Computed values

Cu (copper) in No. 225, cleavage along a (111) plane doped with Sn at Cu sites, Sn areal density 4.52 nm⁻², i.e. 1 per 4 in-plane primitive cells, uncharged cell, interlayer spacing 2.06 Å at the cut by PBEsol on rescaled r²SCAN geometries (remark: not checked against measurements) => ideal work of separation to form two relaxed surfaces 2.18 J/m^2